Simulation summary

r2SCAN run on a-InGaZnO4 model prepared by cooling at 3 K/ps, O atom (bonded to 1 In and 2 Ga; 2.73 Å from the defect) at an O vacancy (charge +2; the missing O was bonded to 2 In and 1 Zn; nearest metals In at 2.2 Å, Zn at 2.5 Å, Ga at 2.9 Å, In at 3.4 Å and Zn at 3.5 Å) (remark: not checked against measurements; a learned potential made the glass; without the cell's charged background, about 0.2 eV higher per unit of positive charge; with the core hole its sign may differ) finished: initial-state O 1s binding-energy shift (relative to its element's mean in the defect-free film) = 0.40 eV, initial-state O 1s binding-energy shift (relative to the same atom without the defect) = 0.48 eV